First-principles data

r²SCAN on r²SCAN+rVV10 geometries predicts that a free-standing Hf0.5Zr0.5O2 slab (parent phase: non-polar orthorhombic Pbcn, orientation: (011), cation layers: 8) (cations ordered in alternating Hf and Zr planes, 2 H2O added to each face of the 38 Å² surface cell, Miller indices for a 4.9 × 5.7 × 5.2 Å cell) (remark: the same calculation in r2SCAN+rVV10 missed its lab check; it may have no barrier to the lower form; only metastable) has a surface energy (mean of both faces, relative to the crystal and free H2O at 0 K) of 0.35 J/m^2 and a ΔE per adsorbed H2O with respect to the clean film (negative when adsorption is favored) of -1.653 eV.
PBEsol on r²SCAN+rVV10 geometries gives a vacuum-separated ZrO2 (010) slab containing 6 cation planes and constructed from the non-centrosymmetric orthorhombic structure (space group Pca2_1) (polarization along c, HF adsorbed on both sides, 2 per side per 27 Å² surface cell) (remark: not checked against measurements) a surface energy (mean of both faces, relative to the crystal and free HF at 0 K) of -0.85 J/m^2 and an energy with respect to the bulk monoclinic (P21/c) phase and isolated HF at 0 K of -183.9 meV per cation.